[PBEsol] HgMgS2 in P3m1, no. 156: volumetric mass density = 4.998 g/cm3, mean distance to the closest neighbouring atom = 2.479 Å, lattice parameter along the a axis = 4.099 Å, unit-cell edge length c = 6.599 Å, average of the 4 shortest interatomic distances from the Mg site = 2.462 Å